DFT results

AlN in the flat-layer P6_3/mmc-type hexagonal structure (planarity imposed), with Be on 25% and Si on 25% of cation sites, relaxed lattice parameters and positions (zero stress), one Al₂₄Be₁₂Si₁₂N₄₈ SQS, no configurational averaging by HSE06 on r2SCAN+rVV10 geometries (remark: not checked against measurements) → VBO vs. wurtzite phase, anion-site alignment 1.30 eV, shift of the conduction band minimum from its wurtzite-phase value, referenced to the anions -0.51 eV
rs-GaN with 25 cation% Be and 25 cation% Si, relaxed lattice parameters and positions (zero stress), one Ga₂₄Be₁₂Si₁₂N₄₈ SQS, no configurational averaging by HSE06 on r2SCAN+rVV10 geometries (remark: not checked against measurements) → VBO vs. wurtzite phase, anion-site alignment -0.13 eV, shift of the conduction band minimum from its wurtzite-phase value, referenced to the anions -0.95 eV